Calculated properties

crystal, theory, work of separation [J/m²], shortest distance across [Å], interface dipole [eV]
tetragonal TeO2 (101)/trigonal SrMg2Bi2 (10-11) stack, r2SCAN+rVV10, 0.918, 1.96, 0.0221
wolframite InNbO4 (110)/cubic PbS (110) stack, r2SCAN+rVV10, 0.623, 2.36, 0.413